Q: What does anisotropic Eliashberg theory in r2SCAN give for LiAl7 (P4/mmm, #123)?
A: The superconducting transition temperature from anisotropic Eliashberg theory in r2SCAN, including any correction for spin-orbit coupling is 1.3 K.

Q: What does anisotropic Eliashberg theory in r2SCAN give for perovskite-type Sc3InB (spin-orbit: if heavy)?
A: The superconducting transition temperature from anisotropic Eliashberg theory in r2SCAN, including any correction for spin-orbit coupling is 3.8 K.

Q: What does anisotropic Eliashberg theory in r2SCAN give for Sc6O5 (C2/m, #12) (spin-orbit: if heavy)?
A: The superconducting transition temperature from anisotropic Eliashberg theory in r2SCAN, including any correction for spin-orbit coupling is 9.2 K.

Q: What does anisotropic Eliashberg theory in r2SCAN give for LiNiH3 (Pm-3m) (spin-orbit: if heavy)?
A: The superconducting transition temperature from anisotropic Eliashberg theory in r2SCAN, including any correction for spin-orbit coupling is 0.0 K.

Q: What does anisotropic Eliashberg theory in r2SCAN give for Zr8N7 (Fm-3m, #225) (spin-orbit: if heavy)?
A: The superconducting transition temperature from anisotropic Eliashberg theory in r2SCAN, including any correction for spin-orbit coupling is 9.2 K.

Q: What does anisotropic Eliashberg theory in r2SCAN give for Zr8N5 (P-4m2, #115)?
A: The superconducting transition temperature from anisotropic Eliashberg theory in r2SCAN, including any correction for spin-orbit coupling is 0.4 K.

Task: estimate the anisotropic Eliashberg theory in r2SCAN result for YMg4Nb3 (P4/mmm, #123) (spin-orbit: if heavy).
Answer: superconducting transition temperature from anisotropic Eliashberg theory in r2SCAN, including any correction for spin-orbit coupling 2.2 K

Task: estimate the anisotropic Eliashberg theory in r2SCAN result for Ti3Ru3P2S (P-6, #174) (spin-orbit: if heavy).
Answer: superconducting transition temperature from anisotropic Eliashberg theory in r2SCAN, including any correction for spin-orbit coupling 3.4 K

Q: What does anisotropic Eliashberg theory in r2SCAN give for Nb2MoAl (P42/mmc, #131) (spin-orbit: if heavy)?
A: The superconducting transition temperature from anisotropic Eliashberg theory in r2SCAN, including any correction for spin-orbit coupling is 18.6 K.

Task: estimate the anisotropic Eliashberg theory in r2SCAN result for PdBe2 (Fd-3m) (spin-orbit: if heavy).
Answer: superconducting transition temperature from anisotropic Eliashberg theory in r2SCAN, including any correction for spin-orbit coupling 5.3 K

Task: estimate the anisotropic Eliashberg theory in r2SCAN result for Y2ScAlN (P4/mmm, #123) (spin-orbit: if heavy).
Answer: superconducting transition temperature from anisotropic Eliashberg theory in r2SCAN, including any correction for spin-orbit coupling 0.0 K

Q: What does anisotropic Eliashberg theory in r2SCAN give for Li2CuSi2 (I41/amd, #141) (spin-orbit: if heavy)?
A: The superconducting transition temperature from anisotropic Eliashberg theory in r2SCAN, including any correction for spin-orbit coupling is 0.0 K.

Task: estimate the anisotropic Eliashberg theory in r2SCAN result for ZrNb2 (P63/mmc, #194).
Answer: superconducting transition temperature from anisotropic Eliashberg theory in r2SCAN, including any correction for spin-orbit coupling 7.9 K

Task: estimate the anisotropic Eliashberg theory in r2SCAN result for YTc4Si2 (Cmmm) (spin-orbit: if heavy).
Answer: superconducting transition temperature from anisotropic Eliashberg theory in r2SCAN, including any correction for spin-orbit coupling 8.4 K

Task: estimate the anisotropic Eliashberg theory in r2SCAN result for Ti3NbN4 (R-3m).
Answer: superconducting transition temperature from anisotropic Eliashberg theory in r2SCAN, including any correction for spin-orbit coupling 3.8 K

Task: estimate the anisotropic Eliashberg theory in r2SCAN result for Cu4Ge (I4/m, #87).
Answer: superconducting transition temperature from anisotropic Eliashberg theory in r2SCAN, including any correction for spin-orbit coupling 0.0 K

Task: estimate the anisotropic Eliashberg theory in r2SCAN result for Ni2ZnGe (Fm-3m, #225) (spin-orbit: if heavy).
Answer: superconducting transition temperature from anisotropic Eliashberg theory in r2SCAN, including any correction for spin-orbit coupling 2.6 K

Task: estimate the anisotropic Eliashberg theory in r2SCAN result for Rh2B (P63/mmc, #194) (spin-orbit: if heavy).
Answer: superconducting transition temperature from anisotropic Eliashberg theory in r2SCAN, including any correction for spin-orbit coupling 1.6 K

Q: What does anisotropic Eliashberg theory in r2SCAN give for Ni5Si3 (P63/mcm, #193)?
A: The superconducting transition temperature from anisotropic Eliashberg theory in r2SCAN, including any correction for spin-orbit coupling is 0.0 K.

Q: What does anisotropic Eliashberg theory in r2SCAN give for MoB (Pnma, #62) (spin-orbit: if heavy)?
A: The superconducting transition temperature from anisotropic Eliashberg theory in r2SCAN, including any correction for spin-orbit coupling is 13.8 K.

Q: What does anisotropic Eliashberg theory in r2SCAN give for ZrN (R-3m, #166) (spin-orbit: if heavy)?
A: The superconducting transition temperature from anisotropic Eliashberg theory in r2SCAN, including any correction for spin-orbit coupling is 7.1 K.

Q: What does anisotropic Eliashberg theory in r2SCAN give for Al3Ti4N7 (P3m1) (spin-orbit: if heavy)?
A: The superconducting transition temperature from anisotropic Eliashberg theory in r2SCAN, including any correction for spin-orbit coupling is 19.6 K.

Task: estimate the anisotropic Eliashberg theory in r2SCAN result for LiTiAl6 (Fm-3m, #225) (spin-orbit: if heavy).
Answer: superconducting transition temperature from anisotropic Eliashberg theory in r2SCAN, including any correction for spin-orbit coupling 0.0 K

Task: estimate the anisotropic Eliashberg theory in r2SCAN result for Pd4Cu3H3 (I4mm) (spin-orbit: if heavy).
Answer: superconducting transition temperature from anisotropic Eliashberg theory in r2SCAN, including any correction for spin-orbit coupling 0.9 K

Task: estimate the anisotropic Eliashberg theory in r2SCAN result for Mg6B2N (P-6m2, #187) (spin-orbit: if heavy).
Answer: superconducting transition temperature from anisotropic Eliashberg theory in r2SCAN, including any correction for spin-orbit coupling 52.1 K

Q: What does anisotropic Eliashberg theory in r2SCAN give for Ti7N6 (R-3) (spin-orbit: if heavy)?
A: The superconducting transition temperature from anisotropic Eliashberg theory in r2SCAN, including any correction for spin-orbit coupling is 0.8 K.

Task: estimate the anisotropic Eliashberg theory in r2SCAN result for CoNi2CuSi4 (R-3m) (spin-orbit: if heavy).
Answer: superconducting transition temperature from anisotropic Eliashberg theory in r2SCAN, including any correction for spin-orbit coupling 0.1 K

Task: estimate the anisotropic Eliashberg theory in r2SCAN result for Y3CS (C2, #5) (spin-orbit: if heavy).
Answer: superconducting transition temperature from anisotropic Eliashberg theory in r2SCAN, including any correction for spin-orbit coupling 0.0 K

Task: estimate the anisotropic Eliashberg theory in r2SCAN result for ZrNb2C3 (C2/m, #12).
Answer: superconducting transition temperature from anisotropic Eliashberg theory in r2SCAN, including any correction for spin-orbit coupling 8.5 K

Task: estimate the anisotropic Eliashberg theory in r2SCAN result for Cu3S4 (Fd-3m, #227) (spin-orbit: if heavy).
Answer: superconducting transition temperature from anisotropic Eliashberg theory in r2SCAN, including any correction for spin-orbit coupling 6.1 K

Task: estimate the anisotropic Eliashberg theory in r2SCAN result for Mo3Tc2Si3 (Fmmm, #69).
Answer: superconducting transition temperature from anisotropic Eliashberg theory in r2SCAN, including any correction for spin-orbit coupling 8.8 K

Q: What does anisotropic Eliashberg theory in r2SCAN give for Ti2Nb7Ag3Cd4 (P4/mmm) (spin-orbit: if heavy)?
A: The superconducting transition temperature from anisotropic Eliashberg theory in r2SCAN, including any correction for spin-orbit coupling is 12.4 K.